MnPd2O6 (space group P-31m)
functional: OFR2
remark: doubtful: it includes the strain energy of another functional's geometry
formation energy: -0.9 eV per atom

BaCaTiSe4 (space group P21/m)
functional: r2SCAN
remark: doubtful
directionally averaged hole effective mass (harmonic mean): 1.211 m0

Ga2SeS (space group P2/m)
functional: r²SCAN+D3(BJ)
calculated band gap: 1.6 eV

Mn8In (space group I4/mmm)
functional: PBEsol
DOS within ~0.4 eV of E_F: 1.281 states/eV per atom

Sc2AlSi2 (space group P4/mbm), Cd substituting for Al, 1 in 6
functional: PBEsol
DOS within ~0.4 eV of E_F: 0.363 states/eV per atom

ordered PbSe0.25Te0.75 (space group Cmmm)
functional: GFN1-xTB (tight binding)
average volume per atom: 29 Å^3/atom

GeS2 (space group I-42d), I substituting for S, 1 in 20
functional: LDA
calculated largest E_g near the Fermi energy: 1.216 eV
calculated energy gap between occupied and unoccupied states: 0.203 eV
experiment: undoped GeS2 (phase not stated): band gap 3.4 eV

monoclinic MnGeO3, bismuth replacing germanium, 1 out of 8
functional: optB88-vdW
remark: not the ground state
net spin magnetic moment per cell: 39 μB
maximum site-projected spin moment: 4.558 μB